| Formula | System | Theory | Remark | Result |
|---|---|---|---|---|
| a-GeO2 | one H2 molecule, guest stationary in the most stable position of one cell, its centre 3.03 Å from the nearest atom of the empty glass, nearest guest–host pair H–O at 2.83 Å | r2SCAN+rVV10 | a learned potential made the glass | sum of the net Bader charges of the molecule's atoms 0.00 e; intramolecular bond distance 0.746 Å; max. atomic displ. (host atoms) 0.06 Å; strain energy of the glass network 0.00 eV |
| amorphous Y2Si2O7 | one H2 molecule, at one cell's lowest site, centred 2.44 Å from the nearest atom of the undisturbed glass, closest contact H to O 2.24 Å, at rest | r2SCAN+rVV10 | a learned potential made the glass | sum of the net Bader charges of the molecule's atoms 0.00 e; intramolecular bond distance 0.754 Å; max. atomic displ. (host atoms) 0.16 Å; strain energy of the glass network 0.04 eV |
| x = 1.5 composition of a-SiOₓ modeled by Si44O66 | one triplet O2 molecule, static structure, most stable location in one simulation box, center-to-nearest-atom distance in undisturbed glass: 2.99 Å, shortest O···O contact: 2.99 Å | r2SCAN+rVV10 | the glass is a bond-switching model; the search can miss sites where the gas takes an electron or reacts | sum of the net Bader charges of the molecule's atoms -0.02 e; ratio of the molecule's spin magnetic moment to its gas-phase value 0.99; intramolecular bond distance 1.224 Å; max. atomic displ. (host atoms) 0.04 Å; strain energy of the glass network 0.00 eV |
| a-Ga2O3 | one triplet O2 molecule, guest at the saddle point, in the migration bottleneck of one glass model, centred 2 Å from the nearest atom before gas insertion, tightest contact O to Ga 2.14 Å | r2SCAN+rVV10 | a learned potential made the glass; bonds of the glass change; the search can miss sites where the gas takes an electron or reacts; the gas only turns or shifts at the saddle; a lower path may be missing | sum of the net Bader charges of the molecule's atoms -0.21 e; ratio of the molecule's spin magnetic moment to its gas-phase value 0.87; intramolecular bond distance 1.240 Å; max. atomic displ. (host atoms) 1.57 Å; strain energy of the glass network 2.68 eV |
| a-In2O3 | one H2 molecule, at one cell's bottleneck, in a ring of 3 In and 3 O atoms, centred 1.81 Å from the nearest atom of the undisturbed glass, closest contact H to O 1.71 Å, at the transition state | r2SCAN+rVV10 | a learned potential made the glass; for the intact gas, which may also react with the glass; the barrier is only a lower bound for its path | sum of the net Bader charges of the molecule's atoms 0.01 e; intramolecular bond distance 0.783 Å; max. atomic displ. (host atoms) 0.27 Å; strain energy of the glass network 0.55 eV |
| a-Y2O3 | one triplet O2 molecule, static structure, most stable location in one simulation box, center-to-nearest-atom distance in undisturbed glass: 2.32 Å, shortest O···O contact: 2.40 Å | r2SCAN+rVV10 | a learned potential made the glass; bonds of the glass change; the search can miss sites where the gas takes an electron or reacts; the gas is partly an ion, which semilocal DFT favours; some of the gas's spin passes to the glass | sum of the net Bader charges of the molecule's atoms -0.60 e; ratio of the molecule's spin magnetic moment to its gas-phase value 0.69; intramolecular bond distance 1.295 Å; max. atomic displ. (host atoms) 0.61 Å; strain energy of the glass network 0.51 eV |
| a-Ta2O5 | one triplet O2 molecule, at one cell's bottleneck, in a ring of 6 Ta and 6 O atoms, centred 1.8 Å from the nearest atom of the undisturbed glass, closest contact O to O 2.25 Å, at the transition state | r2SCAN+rVV10 | a learned potential made the glass; bonds of the glass change; the search can miss sites where the gas takes an electron or reacts; the barrier is only a lower bound for its path; one of the path's saddles is unconfirmed, so the barrier may be too low; a lower path may be missing | sum of the net Bader charges of the molecule's atoms -0.17 e; ratio of the molecule's spin magnetic moment to its gas-phase value 0.90; intramolecular bond distance 1.245 Å; max. atomic displ. (host atoms) 0.97 Å; strain energy of the glass network 2.17 eV |
| a-GeS2 | one triplet O2 molecule, at one cell's bottleneck, in a ring of 9 Ge and 9 S atoms, centred 2.48 Å from the nearest atom of the undisturbed glass, closest contact O to S 3.00 Å, at the transition state | r2SCAN+rVV10 | a learned potential made the glass; the search can miss sites where the gas takes an electron or reacts; the top is approximate, as no saddle converged | sum of the net Bader charges of the molecule's atoms -0.06 e; ratio of the molecule's spin magnetic moment to its gas-phase value 0.98; intramolecular bond distance 1.227 Å; max. atomic displ. (host atoms) 0.53 Å; strain energy of the glass network 0.15 eV |